DFT results

crystal & space group & method & volume per atom [A^3/atom] \\
\hline
CdZn$_3$Pt$_4$La$_3$ & Cm, #8 & r2SCAN meta-GGA & 21.1 \\